Compound	System	Method	Remark	ΔEB(Ga 2p) relative to the perfect crystal [eV]	Initial-state component of the gallium 2p XPS chemical shift, referenced to the defect-free host [eV]	Core-hole screening component of the gallium 2p XPS chemical shift vs. the defect-free crystal [eV]
GaAs	Ga vacancy neighboring a H interstitial defect, charge -2, atom: Ga with 4 As at 2.41 to 2.49 Å, 3.9 Å from the defect	r²SCAN ΔSCF	such values missed their lab check, which had only other elements; one k-point can split like atoms by about 0.3 eV	-0.63	-0.62	-0.01